Compound  Symmetry  System  Theory  Remark  Result
Si2C3  R3m  at 1.5 GPa  r2SCAN+rVV10  doubtful: the cell's symmetry or starting geometry may have kept it from a lower structure  length of lattice vector c 43.43 Å; volumetric mass density 3.188 g/cm3; volume strain ε_V -3.240 %
Ni2Ag2CdGe  P-6m2  -  PET-OMat-S (machine-learned potential)  -  bulk elastic modulus 112 GPa